crystal  space group  theory  result
BaAg  Pm-3m  PBEsol  ω_log 6.5 meV; clean-limit London penetration depth 49 nm; ξ0 (clean limit) 547 nm; λ⟨ω²⟩ 31 meV²
V₃Re₃OsSi (vanadium rhenium osmium silicide)  R3̄m  PBEsol  ω_log 22.1 meV; λ⟨ω²⟩ 170 meV²
Ra-Sr-Bi compound Ra₃SrBi₂  Immm  PBEsol  ω_log 5.3 meV; clean-limit London penetration depth 148 nm; ξ0 (clean limit) 666 nm; λ⟨ω²⟩ 19 meV²
Ca-Pb compound CaPb₃  Pm3̄m  PBEsol  ω_log 7.6 meV; clean-limit London penetration depth 51 nm; ξ0 (clean limit) 6781 nm; λ⟨ω²⟩ 33 meV²